Simulation summary

Calculations on a hydrogen interstitial (H_i) in BeCN2 (Pna21) with r2SCAN meta-GGA yield an effective volume of one added hydrogen atom of 6.8 Å³ and a change in total magnetization of the cell upon insertion of one H atom of 1 μ_B.
Calculations on K2La2Bi2O (I4/mmm) with r2SCAN+rVV10 yield an average volume per atom of 33.5 Å³ per atom.